Simulation summary

1. Mo(110) (clean surface), reaction Mo(CO)6 → Mo(CO)5* + CO* at a full inhibitor layer of butylphosphonic acid (bound by BuPO3H2 → PC4H10O3* + ½ H2; 5.9 per nm²), less one molecule per cell,, surface cell area 1.54 nm², p = 10 Pa: transition-state theory on r²SCAN+rVV10 (remark: not checked against measurements; from a constrained structure, not a true saddle; the final products' energy is unknown; the reference layer relaxed to a lower form; with estimated vibrations) log10 of the site-normalised net rate (s⁻¹) at 150 °C, parallel reactions not considered -81.2, log10 of the site-normalised net rate (s⁻¹) at 250 °C, parallel reactions not considered -66.4, log10 of the site-normalised net rate (s⁻¹) at 350 °C, parallel reactions not considered -56.3
2. one adsorbed Co atom at a B-type step (triangular, {111}-like step face) on Co(0001): RPBE (remark: the same calculation in r2SCAN+rVV10 missed its lab check on metal adatoms) E$_{ads}$(step foot) relative to the gas-phase atom (negative = exothermic) -3.946 eV
3. perovskite SrTiO$_3$/SrZrO$_3$ (110) superlattice, 1/1 cation-layer stacking, stress-free: HSE06 on r²SCAN+rVV10 geometries (remark: not checked against measurements) ΔE vs. 0.5 SrTiO$_3$ (perovskite) + 0.5 SrZrO$_3$ (perovskite) 83.8 meV per formula unit
4. aqueous cleavage of the Si-N bond of Si(NHSiH3)3-NH2 (a cluster model of silicon nitride) by H2O2 (keeping its O-O bond), explicit solvation by 3 further H2O, 1 mol dm⁻³ etchant, by an associative mechanism: PBE0-D3(BJ)/SMD//B3LYP-D4 (remark: this method missed its lab check) Gibbs free energy of association of the separated reactants into the reactant complex at 25 °C 14.8 kJ/mol, first transition-state free energy referenced to the reactants at infinite separation (silicon–oxygen bond formation, 25 °C) 54.1 kJ/mol, relative Gibbs energy of the intermediate adduct (25 °C, separated reactants taken as zero) 13.2 kJ/mol, G(TS2) − G(separated reactants) for the Si–N bond-breaking step at 25 °C 24.1 kJ/mol, product-complex free energy at 25 °C, referenced to the free reactants -22.9 kJ/mol
5. the gas-phase ion-pair formation e⁻ + SeF3 → SeF2⁺ + F⁻ + e⁻: PBE0-D3(BJ)//ωB97X-D3(BJ) (remark: not checked against measurements) thermodynamic threshold (T = 0 K) 9.30 eV
6. reaction TaO$_2$Cl(g) + e⁻ → TaOCl(g) + O⁻(g): PBE0-D3(BJ)//ωB97X-D3(BJ) (remark: not checked against measurements; a ground state's spin is unsure; lacks the spin-orbit correction) thermodynamic threshold (T = 0 K) 5.48 eV
7. amorphous ternary Sn-Zn-O oxide, Sn:Zn = 2:1 by atom count: hybrid DFT (HSE06) (remark: a learned potential made the glass; not checked against measurements; this method's gaps are too narrow, to judge by measurements on In-Ga-Zn oxides; larger cells give narrower gaps) calculated band gap with tail states 2.21 eV
8. W(110) (clean surface), reaction Ru(EtCp)2 → Ru(EtCp)* + EtCp* (Ru(EtCp)2 = bis(ethylcyclopentadienyl)ruthenium) at a full inhibitor layer of acetic acid (bound by AcOH → C2H3O2* + ½ H2; 7.4 per nm²), surface cell area 1.48 nm², p = 10 Pa: transition-state theory on r²SCAN+rVV10 (remark: not checked against measurements; a surface atom is drawn up, over an unknown barrier; from a constrained structure, not a true saddle; its electronic state is in doubt; the final products' energy is unknown; the inhibitors move aside, over an unknown barrier; with estimated vibrations) log10 of the site-normalised net rate (s⁻¹) at 150 °C, parallel reactions not considered -118.8, log10 of the site-normalised net rate (s⁻¹) at 250 °C, parallel reactions not considered -96.4, log10 of the site-normalised net rate (s⁻¹) at 350 °C, parallel reactions not considered -81.2
9. the gas-phase dissociative electron attachment e⁻ + Ni(CO)(PMe3) → Ni(PMe3)⁻ (as loosely held pieces) + CO: ωB97M-V//ωB97X-D3(BJ) (remark: not checked against measurements; the double hybrid and the other functionals disagree) thermodynamic threshold (T = 0 K) 1.78 eV
10. cation-codoped polar orthorhombic HfO$_2$ containing In (3.12% of cation sites) and Nb (3.12% of cation sites), stress-free, Hf$_{30}$InNbO$_{64}$ SQS supercell, one configuration: r²SCAN+rVV10 average volume per cation 33.11 Å3, average polar anion displacement relative to the fluorite structure 0.285 angstrom
11. aluminum-terminated CsCl-type RhAl(111) with an atomically flat, uncontaminated surface, p(1×1) cell: LAK + Boltzmann transport (remark: the same calculation in r2SCAN missed its lab check on pure metals) fraction of drift momentum lost in surface scattering, 1 - p (0 if specular) 0.474, (ρ − ρ$_{bulk}$)·d per surface of a thick film 13.94 μΩ cm nm, 1 - p, unrelaxed (0 for a specular surface) 0.474, (ρ − ρ$_{bulk}$)·d per surface of a thick film in the fully diffuse limit 29.40 μΩ cm nm
12. amorphous HfO$_2$/monolayer MoS$_2$ stack, Hf atom (bonded to 5 O at 1.93 to 2.42 Å and 1 S at 2.92 Å; 1.4 Å into the amorphous HfO2 from the interface) in a stack: HSE06 on HSE06+D3(BJ) geometries (remark: one small model of the interface) ground-state intrinsic atomic orbital charge q$_{IAO}$ of Hf 1.49 e
13. Si(100)-(2×1) with two Cl atoms per dimer, one at each end, N atom (bonded to 2 H and C, and to Si of the surface; donating an H bond to Cl) of intact adsorbed BuNH2, surface coverage 0.85 nm⁻²: PBEsol ΔSCF on r²SCAN+rVV10 geometries (remark: not checked against measurements) core-level N 1s binding-energy shift (relative to N bonded to 2 H and C in gaseous BuNH2) 1.31 eV
14. RuH$_2$(PF$_3$)$_4$/N$_2$H$_4$ thermal ALD process for Ru on Ru(0001), doses: 10 Pa for 2 s then 100 Pa for 10 s, with 5 s purges: a mean-field microkinetic model on r²SCAN+rVV10//rev-vdW-DF2 (worse than guessing on published processes) (remark: this model missed its lab check; unlimited, CVD-like growth from an endless supply of gas; not yet steady) net Ru deposition per ALD cycle at 100 °C 0.16 atoms/nm²
15. monoclinic InGaZnO$_4$ (IGZO) (space group P2/m, No. 10), Hg on the Ga site, Ga and Zn ordered in rows, charge 0, spin 1/2, about Cs symmetry, nucleus: O with 2 Zn at 1.94 Å, 1 Ga at 2.02 Å and 1 Hg at 2.20 Å, 2.72 Å from the atom with the most spin: r²SCAN on HSE06 geometries (remark: in a test radical the isotropic part was over 25% off the all-electron value) a$_{iso}$(¹⁷O) -22.3 MHz, oxygen-17 anisotropic hyperfine constant b, defined by A∥ = a + 2b -21.1 MHz
16. gas-phase abstraction Ru(PhEt)(chd) + OH → Ru(cyclo[CH2CHCHCHCHCH])(PhEt) + H2O, PhEt: ethylbenzene, chd: 1,3-cyclohexadiene: r²SCAN-D4//ωB97X-D3(BJ) (remark: the same calculation in ωB97M-V missed its lab check on activation energies; part of the path wasn't followed, so the barrier may be higher) H(TS) − H(separated reactants) at 298 K on the doublet (S = 1/2) surface -93.8 kJ/mol
17. Hf$_{0.5}$Zr$_{0.5}$O$_2$ (polar orthorhombic Pca2₁) doped with Sc on 6.25% of the cation sublattice and charge-balanced by vacancies on 1.56% of O sites, coherently strained (111) film, -1% biaxial, disorder represented by one Hf$_{15}$Zr$_{15}$Sc$_2$O$_{63}$ quasirandom cell, single ferroelectric domain, 1-axis long, 3-axis parallel to the fluorite-referenced polarization: DFT (r2SCAN) (remark: not checked against measurements) stiffness matrix element C11 388 GPa, stiffness matrix element C22 400 GPa, stiffness matrix element C33 401 GPa, stiffness matrix element C23 136 GPa, stiffness matrix element C13 121 GPa, stiffness matrix element C12 157 GPa
18. amorphous SiO$_2$ surface carrying 4.1 × 10¹⁴ OH/cm², band of the bend of OH bonded to Si (the higher in wavenumber of 2 such; one mode per cell) at the reacting site before the step O-H* + O-SiH3* → (O)2SiH2* + H2 (earlier: SiH3(NiPr2) binds at O-H and loses NiPr2 as HNiPr2), cell covering 1.5 square nanometres: r²SCAN+rVV10 (remark: one small patch, and a learned potential made the glass) share of the assigned vibration in the band 69 %
19. the gas-phase dissociative electron attachment e⁻ + RuCl2(OH) → RuCl(OH)⁻ + Cl: r²SCAN-D4//ωB97X-D3(BJ) (remark: not checked against measurements; a ground state's spin is unsure) thermodynamic threshold (T = 0 K) 1.09 eV
20. monoclinic HfO2 (space group P21/c), S on O's site, charge -1, spin 1/2, on the O site with 3 Hf at a mean 2.08 Å, about C1 symmetry, nucleus: Hf with 7 O at 2.06 to 2.27 Å, 3.13 Å from the atom with the most spin: PBEsol on HSE06 geometries net spin within the atom's Voronoi cell 0.151 electrons
21. gaseous AlMe(hfac)⁺, singlet, cation of: (hexafluoroacetylacetonato)(methyl)aluminium: ωB97X-D3(BJ) stockholder (Hirshfeld) charge on Al 0.84 e, sum of Hirshfeld atomic charges over the CH3 ligand 0.00 e, Hirshfeld charge on the hexafluoroacetylacetonato ligand 0.16 e
22. gas-phase reaction GeCl3(OiPr) → GeCl2(OiPr) + Cl: a collision-limit estimate on ωB97M(2)//PBE0-D3(BJ) (remark: not checked against measurements) log10 of the upper-bound first-order rate constant (s⁻¹) in the high-pressure limit at 200 °C -24.8, log10 of the upper-bound first-order rate constant (s⁻¹) in the high-pressure limit at 300 °C -17.4, log10 of the upper-bound first-order rate constant (s⁻¹) in the high-pressure limit at 400 °C -12.2
23. O vacancy with Mg in place of Hf beside it near the interface of amorphous HfO2 on amorphous In2O3, in the amorphous HfO$_2$, 0.0 Å away from interface 1: TASK (remark: one site in one model; the same calculation in HSE06 missed its lab check) thermodynamic charge-state transition energy (+2/0) measured from the valence band top of amorphous In$_2$O$_3$ 0.34 eV
24. H-transfer step from adsorbed CH$_2$CHCH$_2$O to the Cu(111) surface, CH$_2$CHCH$_2$O* → CH$_2$CHCHO* + H*: harmonic transition-state theory on RPBE//rev-vdW-DF2 200 °C forward rate constant, log10(k/s⁻¹) 4.2, 300 °C forward rate constant, log10(k/s⁻¹) 5.8, 400 °C forward rate constant, log10(k/s⁻¹) 6.9, log10 of the reverse rate constant in s⁻¹ at 300 °C, per site at unit coverages 7.1
25. bare α-Al2O3(0001), band of the antisymmetric C-H stretch of CH3 bonded to Si (the lower in wavenumber of 2 such; 2 modes per cell) at the reacting site after the step SiMe3(NMe2) → SiMe3* + NMe2*, 1.4 nm² cell: DFT (PBEsol) (remark: not checked against measurements; the product may have lower forms; rough, from few k-points) IR band intensity per simulation cell (sum over both field directions parallel to the surface) 34 km/mol
26. pristine RuAl(110), Cl atom (in ClGa; bonded to Ga) of reacted GaCl3 (split into ClGa (on Ru) and 2 × Cl (on Al and Ru)), surface coverage 1.00 nm⁻²: RPBE ΔSCF on r²SCAN+rVV10 geometries (remark: its lab check passed, but had no case like this; other products may be lower; a charge-transfer final state, so the main line may lie higher) Cl 2p3/2 core-level binding energy relative to E$_F$ (calibrated against one experimental peak) 198.39 eV
27. transition state of the gas-phase oxidative addition Ir(acac) + NH3 → IrH(acac)(NH2), singlet path; acac: acetylacetonate: ωB97X-D3(BJ) distance between the N and H atoms of the bond being broken 1.47 angstrom, MBO of the breaking N–H bond 0.34, Ir-N distance (forming bond) 2.05 angstrom, MBO(Ir···N) for the bond being formed 0.68, Ir-H distance (forming bond) 1.60 angstrom, MBO(Ir···H) for the bond being formed 0.72
28. the aqueous cleavage of the Ge-O bond of GeCl(OH)2-OGeH3 (a cluster model of GeO2) by OH⁻, 3 further explicit waters, etchant at 1 mol/L, associative path: LC-ωPBE-D3(BJ)/SMD//B3LYP-D4 (remark: this method missed its lab check) Gibbs energy of activation at 25 °C taken as the largest increase from the reactants or any preceding minimum 58.4 kJ/mol, decadic logarithm of the Eyring–Polanyi rate per bond in s⁻¹ at 25 °C with etchant at 1 mol dm⁻³ 2.6
29. an isolated pair of neutral Sc and Tc atoms, lowest electronic state found, head-on collision, by centre-of-mass energy: scalar-relativistic CCSD(T) (remark: not checked against measurements; less sure, as one determinant describes the pair poorly) r$_{min}$(E = 1 eV) 1.629 angstrom
30. gaseous AcOnBu, name: butyl acetate: binary-encounter-Bethe (BEB) theory on Hartree-Fock orbitals with an ωB97M-V threshold (remark: not checked against measurements) incident electron energy at maximum ionization cross section 84 eV
31. cubic yttrium oxide, Na interstitial defect: DD-RSH-CAM (remark: this charge state isn't settled) d$_{min}$(Na–O), q = +1 2.30 angstrom, d$_{min}$(Na–O), q = -1 2.30 angstrom
32. gas-phase reaction CHCCHCHCHO → CHCCHCHCO + H: a collision-limit estimate on PBE0-D3(BJ) with Lindemann falloff (remark: not checked against measurements) log10 of the upper-bound rate coefficient in s⁻¹ (300 °C, 100 Pa N$_2$ buffer gas) -12.4